First-principles data

Compound; Symmetry; System; Method; Remark; Result
orthorhombic BaSnO2; Pmmn, orthorhombic; -; r2SCAN meta-GGA; -; reciprocal of the direction-averaged inverse hole effective mass 1.780 m_0
monoclinic Na2CdSiSe2S2; C2, monoclinic; -; r2SCAN meta-GGA; -; "reciprocal of the direction-averaged inverse hole effective mass 0.872 m_0; mixing enthalpy with respect to I-42m Na2CdSiSe4 and I-42m Na2CdSiS4 0.256 meV/atom"
Pb5Se4Te; I4/mmm; -; r2SCAN meta-GGA; -; reciprocal of the direction-averaged inverse hole effective mass 0.160 m_0
rhombohedral MgPb4S2Se3; R3m, rhombohedral; -; r2SCAN meta-GGA; -; reciprocal of the direction-averaged inverse hole effective mass 0.182 m_0
trigonal TiP2O6F2; P-3m1, trigonal; freestanding sheet, 3-layer slab; r2SCAN+D3(BJ); -; reciprocal of the direction-averaged inverse hole effective mass 1.300 m_0
triclinic PdSe6I2; P-1, triclinic; freestanding sheet, 4-layer slab; rVV10; -; reciprocal of the direction-averaged inverse hole effective mass 1.390 m_0
orthorhombic Sn2ZnO3; Pmn21, orthorhombic; freestanding sheet, 1-layer; r2SCAN+D3(BJ); doubtful; reciprocal of the direction-averaged inverse hole effective mass 2.155 m_0
rhombohedral ordered AlAs0.6Sb0.4; R3m, rhombohedral; -; GGA-PBEsol; -; reciprocal of the direction-averaged inverse hole effective mass 0.217 m_0
tetragonal K2CdGeS4; I-42m, tetragonal; -; PBEsol+D3(BJ); doubtful; reciprocal of the direction-averaged inverse hole effective mass 0.896 m_0
orthorhombic MgCu2SiS2Se2; Fmm2, orthorhombic; -; PBEsol+U; -; reciprocal of the direction-averaged inverse hole effective mass 0.468 m_0
rhombohedral Sc2Se3 (scandium(III) selenide); R-3m, rhombohedral; -; rVV10; -; "reciprocal of the direction-averaged inverse hole effective mass 0.720 m_0; Hill-averaged shear modulus GH 20.63 GPa; Hill-averaged Young's modulus 52.31 GPa; elastic stiffness c11 96.84 GPa; elastic stiffness c12 26.44 GPa"
tetragonal Cs2MgBr2Cl2; I4/mmm, tetragonal; -; r2SCAN meta-GGA; -; "reciprocal of the direction-averaged inverse hole effective mass 1.951 m_0; Hill-averaged shear modulus GH 8.17 GPa; Hill-averaged Young's modulus 21.49 GPa; elastic stiffness c11 36.24 GPa; elastic stiffness c12 15.94 GPa; elastic stiffness c13 9.33 GPa"